arsenous iodide in R-3, No. 148, at 2 GPa; r²SCAN+D3(BJ) (remark: doubtful); first-shell As bond distance (max.): 2.907 angstrom
cubic perovskite strontium titanium oxide, -4.5% biaxial strain in the (111) plane; rigid-ion Morse (force field); strain-induced change in total energy: 65.03 meV per atom; ⟨σ∥⟩ (tension positive): -20.80 GPa
Hf3Co3Ge2Si in P-62m, No. 189; DFT-LDA (remark: doubtful); maximum spin magnetic moment on a single atom: 0.000 μB
Pt4GeSi in P-6m2; MACE-MPA-0 (machine-learned potential); enthalpy of formation: -0.35 eV/atom